Simulation summary

hexagonal SnTa3S6 [P63/mcm, #193] | r2SCAN | average volume per atom 21 Å3/atom
monoclinic Y2Zr3Ge4 [P21/c, #14] | r2SCAN+rVV10 | enthalpy of formation -1.0 eV per atom